DFT results

| compound | space group | system | theory | remark | result |
|---|---|---|---|---|---|
| HfTiN2Cl2 | - | sheet | DFT-PBEsol | doubtful | electron affinity χ 5.49 eV |
| Ti3VO8 | Cmmm | +2.4% biaxial strain in the (001) plane | DFT-PBEsol | - | magnetic moment 0.08 Bohr magnetons per atom |
| NiCoLi2O4 | I-4m2 | - | MACE-MPA-0 (machine-learned potential) | - | highest Gamma-point phonon wavenumber of the calculated cell 404.7 cm^-1; E − E(Imma, form 1) 32.91 meV per atom |
| Si2N2O | Cmc21 | (001) in-plane biaxial strain of +2.4%, no out-of-plane cell relaxation | DFT-PBEsol | - | average nearest-neighbor distance 1.686 Å; distance from silicon to the closest atom in its first coordination shell 1.651 Å; d_max from Si to its first coordination shell 1.758 Å |
| V2HfH4 | I41/a | (001) in-plane biaxial strain of -1% | DFT-PBE | - | electronic DOS in a window of about ±0.4 eV centered on the Fermi energy 0.487 states/eV per atom; strain energy 1.228 meV per atom; avg. in-plane stress (+ = tension) -2.257 GPa |
| SnPd2Ag | F-43m | - | RPBE | - | volume per atom 17.8 Å^3/atom |
| Zn2MgO3 | C2/m | (001) in-plane biaxial strain of +1.5%, no out-of-plane cell relaxation | rigid-ion Morse (force field) | - | strain energy 5.493 meV per atom; avg. in-plane stress (+ = tension) 6.121 GPa |
| YRh2Si2 | I4/mmm | at 2 GPa | DFT-r2SCAN | - | (V − V_0)/V_0 -1.172 % |
| AlYO3 | R32 | - | HSE06@PBE | - | calculated E_g 6.07 eV |
| CdHgZn2S4 | P3m1 | - | PBEsol+D3 | - | electron band mass 0.10 m_e |
| Bi4S3Te3 | - | 2D slab, uniaxial strain of +3% in the sheet plane, transverse to the shortest primitive vector, no Poisson relaxation | DFT-PBE | doubtful | ionisation energy 5.35 eV |
| WBa3O6 | R-3 | (0001) in-plane biaxial strain of +1.6% | DFT-PBEsol | - | strain energy 2.923 meV per atom; avg. in-plane stress (+ = tension) 1.767 GPa |